DFT results

Task: estimate the r2SCAN meta-GGA result for MgCdHg2Te4 (I-42m).
Answer: theoretical electronic band gap 0.70 eV